GFN1-xTB (tight binding) predicts that ZrTi7N8 [P2/m] (+2.4% uniaxial strain along [001]) has a strain energy of 5.227 meV/atom and a uniaxial stress σ (positive in tension) of 6.723 GPa. MACE-MPA-0 (machine-learned potential) predicts that hexagonal Ti (titanium) [P6/mmm, hexagonal] ((11-20) plane strained biaxially by -0.8%) has a frequency of the lowest Γ-point optical mode (negative values denote imaginary frequencies) of 88.77 cm^-1. PBE predicts that orthorhombic LiYZr2O6 [Amm2, orthorhombic] has an electron effective mass of 0.56 m₀. PBE predicts that tetragonal NaMnP [P4/nmm, tetragonal] has a magnetic moment per atom of 0.5 Bohr magnetons per atom. r²SCAN+rVV10 gives trigonal Ta6CN2 [P312, trigonal] ((10-10) plane strained biaxially by +1.6%) a computed energy band gap of 0.0 eV. PET-OMat-S (machine-learned potential) predicts that orthorhombic Ag3CuPd2Sn2 [Amm2, orthorhombic] has a bulk elastic modulus of 101 GPa. PBEsol predicts that monoclinic In4GaAlN6 [Cm, monoclinic] (+1% [001] uniaxial strain) has an a of 12.44 angstrom, a b lattice parameter of 3.386 angstrom, a lattice parameter c of 8.217 angstrom, a calculated density of 6.361 g/cm³, a nearest-neighbor distance averaged over all atoms of 2.034 angstrom and a shortest N–neighbor distance in the first coordination shell of 1.922 angstrom. r2SCAN predicts that rhombohedral CoPt2NiSi2 [R3m, rhombohedral] has a near-Fermi-level density of states (DOS, window half-width ≈ 0.2 eV) of 0.314 states/eV per atom. GFN1-xTB (tight binding) predicts that rhombohedral ordered In0.6Al0.4P [R3m, rhombohedral] (+2.4% [0001] uniaxial strain) has a strain energy of 4.376 meV/atom and a uniaxial stress σ (positive in tension) of 2.382 GPa. PBE+D3(BJ) predicts that trigonal ordered Ga0.625Al0.375Se [P3m1, trigonal] has an E_form of -0.6 eV atom⁻¹. PBE gives a sheet of PbTiSe3 (remark: doubtful) a work function φ of 5.7 eV. PBEsol predicts that cubic CoAl2O4 (cobalt aluminate) [Fd-3m, cubic] (remark: not the ground state) has a frequency of the lowest Γ-point optical mode (negative values denote imaginary frequencies) of 195.4 cm^-1. PBEsol predicts that LaGa2 [P6/mmm] has an a of 4.295 angstrom, a lattice parameter c of 4.369 angstrom, a calculated density of 6.621 g/cm³ and a nearest-neighbor distance averaged over all atoms of 2.755 angstrom. In experiments on LaGa2 (P6/mmm), a = 4.32, c = 4.396 Å (AlB2 type). LDA gives AuInH4 [Cmmm] (remark: doubtful: it includes the strain energy of another functional's geometry) an E_form of 0.2 eV atom⁻¹. PET-OMat-S (machine-learned potential) predicts that tetragonal CaSn2Pb [P4/mmm, tetragonal] has a C44 of 19.82 GPa, an isotropic Poisson ratio (VRH) of 0.303, a polycrystalline P-wave velocity of 3.077 km/s, a S-wave velocity of the polycrystalline material of 1.635 km/s and a θD^el of 178.6 K. r2SCAN predicts that an isolated sheet of HgSnS2 has an average in-plane Young's modulus Y2D of 23.83 N/m.